First-principles data

Compound  Symmetry  System  Functional  Remark  Volumetric change [%]
COS  R3m  at 4.5 GPa  HSE06+D3  -  -28.54
YAg2Ga2  I4/mmm  at 5 GPa  r2SCAN meta-GGA  -  -4.729
C18H16N4O2  P-1  at 2 GPa  r2SCAN+D3(BJ)  -  -10.40
carbon dioxide (CO₂)  P4₂/mnm, no. 136  at 1.5 GPa  HSE06+D3  doubtful: two programs disagree under rVV10  -12.70
CsLuCl2Br2  R3m  at 2 GPa  r2SCAN meta-GGA  -  -6.529
As₄Ga₃In₄P₃  R3m, no. 160  at 4.5 GPa  HSE06 hybrid DFT  -  -6.000
C₂H₄N₄  P2₁/c, no. 14  at 1.5 GPa  r2SCAN+D3(BJ)  -  -7.148
Cs₂NaO₄Sb  I-4, no. 82  at 2 GPa  HSE06 hybrid DFT  -  -5.933